Ti4Nb3Al9 (P4/mmm), neutral Nb-on-Al antisite (next to 8 Al and 4 Ti), 32-atom cell by PBEsol => DOS near E_F (about ±0.4 eV) 0.613 states/eV per atom
zinc blende SnGe, substitutional In impurity at the Sn site, 6.25% In substitution by PBE => DOS near E_F (about ±0.4 eV) 0.115 states/eV per atom
Ag (Fm-3m), neutral N interstitial, 27-atom cell by LDA (remark: doubtful) => DOS near E_F (about ±0.4 eV) 0.326 states/eV per atom
Cu3MnNi4 (I4/mmm), substitutional Pd impurity at the Cu site (next to 4 Cu and 8 Ni), 16.7% Pd substitution by PW91 (remark: doubtful) => DOS near E_F (about ±0.4 eV) 0.932 states/eV per atom, spin polarization near the Fermi level -25.22 %
InNi2Ti2 (P4_2/mnm) by r2SCAN => DOS near E_F (about ±0.4 eV) 0.667 states/eV per atom
Nb2TaCN2 (Imm2), substitutional Hf impurity at the Nb site (site 2 of 2), +1.5% biaxial strain in the (001) plane (indexed on the ordered cell), 10% Hf doping by PBE => DOS near E_F (about ±0.4 eV) 0.370 states/eV per atom
Si3C2Ge (Imm2), substitutional N impurity at the C site, 25% N substitution by PBE => DOS near E_F (about ±0.4 eV) 0.157 states/eV per atom
PtNiSi2 (Pmn21), Pd substituting for Ni, under -3.6% of biaxial strain in the (010) plane (on the ordered crystal's own axes), 12.5% Pd by PBE => DOS near E_F (about ±0.4 eV) 0.288 states/eV per atom
PtSrAs (P6_3/mmc), (11-20) surface plane, 8.6 Å thin film by LDA => DOS near E_F (about ±0.4 eV) 0.692 states/eV per atom
GaIrTh (P31m), substitutional Ag impurity at the Ir site (next to 3 Ga and 6 Th), 1 out of 9 by PBEsol => DOS near E_F (about ±0.4 eV) 0.603 states/eV per atom
NiCoRu2Si8 (C2/m) by MS2 => DOS near E_F (about ±0.4 eV) 0.210 states/eV per atom
SiTiN2 (R-3m) by optB88-vdW => DOS near E_F (about ±0.4 eV) 0.211 states/eV per atom
AlFe6AsN2 (I-42m) by PBEsol => DOS near E_F (about ±0.4 eV) 0.856 states/eV per atom, spin polarization near the Fermi level 0.41 %, largest local magnetic moment (spin contribution) 1.575 μB
Sn6VNb5Y (Cmm2) by LDA => DOS near E_F (about ±0.4 eV) 0.490 states/eV per atom
Pd2LiSb (Fm-3m) by PBE => DOS near E_F (about ±0.4 eV) 0.439 states/eV per atom
ReHgO3 (Pm-3m) by r2SCAN => DOS near E_F (about ±0.4 eV) 0.529 states/eV per atom